Calculated properties

At the HSE06+D3 level, 1T-SnSe2 in P-3m1 shows an E_f of -0.45 eV atom⁻¹. Experiment gives SnSe2 (P-3m1) a formation enthalpy of -124.7 kJ/mol, or -0.4308 eV/atom (298 K). According to DFT-r2SCAN, Lu2RbO2F3 in Cmmm has an ε(0) of 9.0.